DFT results

Compound; Space group; System; Functional; Density of electronic states g(E) within roughly 0.4 eV on either side of the Fermi level [states/eV per atom]; Electron spin polarization in an energy window around E_F [%]; Largest single-site spin moment (m_max) [Bohr magnetons]
Ti2CuAl3; P63/mmc, hexagonal; +1.2% [11-20]/[0001] shear strain; r²SCAN; 0.533; -32.06; 0.728